We ran PET-OMat-S (machine-learned potential) on FeIr4Rh3 intermetallic (C2/m, #12) and found that its bulk modulus is 192 GPa.

We ran DFT (PBEsol) on Zr2CuZn6 (P-3m1) and found that its bulk modulus is 116 GPa.

We ran PET-MAD-S 1.6 (machine-learned potential) on Hf7TiRu2 (P1) and found that its bulk modulus is 113 GPa.

We ran PET-OMAD-S+D3(BJ) (machine-learned potential) on Mg4Ga2BiSbN8 (Pm) and found that its bulk modulus is 132 GPa.

When VRu3Si2 (P4/mmm) is calculated with MACE-MPA-0 (machine-learned potential), the bulk modulus is 279 GPa.

We ran DFT (PBEsol) on FePt4Pd intermetallic (P4/mmm, #123) and found that its bulk modulus is 251 GPa.

When Nb5Mo4 intermetallic (P-3m1, #164) is calculated with PET-MAD-S 1.6 (machine-learned potential), the bulk modulus is 145 GPa.

When Au3Zn intermetallic (R-3m, #166) is calculated with DFT (PBEsol), the bulk modulus is 155 GPa.

When CuIn2Sn2 intermetallic (C2/c, #15) is calculated with DFT (PBEsol), the bulk modulus is 58 GPa.

When SrAgIn2Sn intermetallic (I4mm, #107) is calculated with PET-OMat-S (machine-learned potential), the bulk modulus is 40 GPa.

We ran DFT (PBEsol) on beryllium zinc tin arsenide (BeZnSn2As4) (I-42m, #121) and found that its bulk modulus is 65 GPa.

We ran PET-MAD-S 1.6 (machine-learned potential) on magnesium copper indium sulfide (MgCu2In2S5) (Cm, #8) and found that its bulk modulus is 67 GPa.